formula, space group, case, method, result
rhombohedral Bi3GaAl2Rb3H3, "R3, no. 146", uniaxially strained by +3% along [1-100], HSE06, calculated minimum direct energy gap 0.662 eV; elastic strain energy 3.711 meV per atom; uniaxial normal stress (compression negative) 1.394 GPa
orthorhombic lithium oxide Li2O, "Pnma, no. 62", uniaxially strained by +0.8% along [100], HSE06, calculated minimum direct energy gap 7.542 eV; elastic strain energy 0.212 meV per atom; uniaxial normal stress (compression negative) 1.451 GPa
CsPbBr3, I4/mcm, -, r2SCAN, calculated minimum direct energy gap 2.222 eV
trigonal Hg2Cd4STe5, "P3m1, no. 156", +2% biaxial strain parallel to (0001), M08-HX, calculated minimum direct energy gap 2.563 eV
rhombohedral yttrium rhodium hydride YRhH6, "R-3m, no. 166", -, HSE06, calculated minimum direct energy gap 2.986 eV; reciprocal of the direction-averaged inverse hole effective mass 0.256 m₀; Hill shear modulus 49.26 GPa; Hill-averaged Young's modulus 122.9 GPa; C11 169.5 GPa; C12 43.60 GPa
monoclinic barium lanthanum tantalum oxide Ba2LaTaO6, "C2/m, no. 12", -2% biaxial strain parallel to (001), HSE06, calculated minimum direct energy gap 5.251 eV
wurtzite-derived Zn2PN3, -, uniaxially strained by +1% along [100], DD-RSH-CAM, calculated minimum direct energy gap 5.735 eV
cubic silver vanadium selenide Ag3VSe4, "P-43m, no. 215", -, DD-PBE0, calculated minimum direct energy gap 1.894 eV